crystal, symmetry, method, remark, formation energy from the elements [eV atom⁻¹]
PdNiSn2, P4/mmm, HSE06, doubtful: it includes the strain energy of another functional's geometry, -0.25
Sc6SbAs2Se3, C2/m, BEEF-vdW, -, -1.39
Na₂TlPBr₆, No. 148, AM05, -, -0.93
Cd2Sn3O8, C2/m, PBEsol, -, -1.52
ScAlO3, R-3c, PBEsol, -, -3.27
MgCd₄S₂Se₃, No. 160, PBEsol, -, -0.73
MnCo₂Pt, No. 123, mBEEF, -, -0.32
Zr4SeS, P-6m2, HSE06, doubtful: it includes the strain energy of another functional's geometry, -1.14
TiRuCN, I-4m2, r2SCAN, -, -0.39
CuNb₂O₆, No. 2, r2SCAN, not the ground state, -2.39
ScNiCu, No. 63, r2SCAN, -, -0.37
SrScTe₃, No. 12, LDA, doubtful: it includes the strain energy of another functional's geometry, -1.19
Ba2CdAs2, Cmc21, r2SCAN, -, -1.16
GeSn2S2Se4, P3m1, r²SCAN+rVV10, -, -0.39
Sc₄IrPd₃, No. 123, r2SCAN, -, -0.99
Mg₃Mn₂HgSe₆, No. 156, r2SCAN, not the ground state, -1.07
ScGe₂SbS₅, No. 8, PET-OMat-S (machine-learned potential), -, -0.67
ZrCuAl₂, No. 123, LDA, -, -0.46
In₅GaSb₆, No. 115, r2SCAN, -, -0.22
Ti₃Ir, No. 71, AM05, doubtful: it includes the strain energy of another functional's geometry, -0.56
TiMo6Ga, Amm2, r2SCAN, -, -0.07
TiMoC, No. 157, HSE06, doubtful: it includes the strain energy of another functional's geometry, -0.58
Ca2PtSe, P4/mmm, TM, -, -1.19
Ta₆RuCo, No. 200, r²SCAN+rVV10, -, -0.16